Computed values

With r2SCAN, we obtain for GaMgO₄Sc (P2/m) a compression modulus of 171 GPa.
Calculations on Ag₂O₄₈Sr₁₆Ti₁₁Zr₃ (P1) with r2SCANh yield a calculated band gap including spin-orbit coupling of 2.26 eV, a ρ_calc of 5.29 g cm⁻³ and an E_hull (compound itself excluded from the hull) of 53 meV atom⁻¹.
Calculations on interstitial H in Sc4Hf2N5 (C2/m) with r2SCAN yield a single-atom hydrogen binding energy in the host of 0.59 eV, a relaxation volume of one H interstitial of 0.1 Å³ and a M_tot(host cell + one H atom) − M_tot(host cell) of 0.00 μ_B.
Calculations on interstitial Ag in Mg25SnSe27 (Cm) with r2SCAN+rVV10 (remark: may include the filling of a band) yield a single-atom silver binding energy in the host of 0.43 eV.